Simulation summary

With HSE06 at r2SCAN's lattice, we obtain for C on O's site next to interstitial Cu in α-Al2O3 (space group R-3c) (charge -1, C1 symmetry) a mean separation of the defect's carbon atom from 3 neighbouring aluminum atoms of 1.885 Å.